* clean Al(111), surface Al atom (bonded to 6 Al, and to C of the adsorbate; 0.6 Å above the adsorbate-free surface's top heavy atom; one of 2 alike) beside the adsorbed product of the step AlMe2* → AlMe* + Me* (earlier: AlMe3 monomer dissociates at its bond to Me), θ = 0.91 nm⁻²: r²SCAN on r²SCAN+rVV10 geometries (remark: the product may have lower forms) ground-state Bader charge of Al 1.02 e, Bader atomic charge q(Al) in the core-hole final state, hole charge counted -0.19 e
* clean α-Al2O3(0001), surface Al atom (bonded to 5 O; 0.7 Å below the adsorbate-free surface's top heavy atom) beside reacted SiCl2 (split into Si (on O) and 2 × Cl (on Al)), θ = 0.73 nm⁻²: r²SCAN on r²SCAN+rVV10 geometries (remark: other products may be lower) ground-state Bader charge of Al 2.48 e, Bader atomic charge q(Al) in the core-hole final state, hole charge counted 2.92 e
* pristine AlN(10-10), surface Al atom (bonded to 3 N, and to Cl of the adsorbate; level with the adsorbate-free surface's top heavy atom; Al-N 1.84 to 1.95 Å, Al-adsorbate Cl 2.20 Å; one of 2 alike) beside intact adsorbed TaCl5, θ = 1.08 nm⁻²: r²SCAN on r²SCAN+rVV10 geometries (remark: partly dissociated, with a bond stretched by over 18%; at best metastable, as a reacted form is lower) ground-state Bader charge of Al 2.40 e, Bader atomic charge q(Al) in the core-hole final state, hole charge counted 2.63 e